Calculated properties

We ran r2SCAN meta-GGA on the Mg-Au compound Mg3Au4 (R-3, rhombohedral) and found that its mean Bader charge (Mg) is 1.63 e and its mean Bader charge (Au) is -1.22 e.